antipolar Pbca-ZrO2 with 6.25% of the host cations replaced by indium and 1.56% of the oxygen sites left vacant to compensate, in-plane lattice fixed to the polar phase's (001) plane at +2% biaxial strain, most stable orientation of this phase, one Zr30In2O63 special quasirandom structure / r²SCAN+rVV10 / effective CN of In 6.3 / average bond distance of In to its bonded neighbors 2.203 angstrom / effective CN of Zr 6.7 / average bond distance of Zr to its bonded neighbors 2.159 angstrom / effective CN of O 3.4 / average bond distance of O to its bonded neighbors 2.159 angstrom
Pca2₁ HfO2 with 6.25% In on cation sites, compensated by vacancies on 1.56% of O sites, in-plane lattice fixed to the polar phase's (111) plane at +2% biaxial strain, most stable orientation of this phase, one Hf30In2O63 special quasirandom structure / r²SCAN+rVV10 / effective CN of In 5.8 / average bond distance of In to its bonded neighbors 2.180 angstrom / effective CN of Hf 6.6 / average bond distance of Hf to its bonded neighbors 2.138 angstrom / effective CN of O 3.4 / average bond distance of O to its bonded neighbors 2.140 angstrom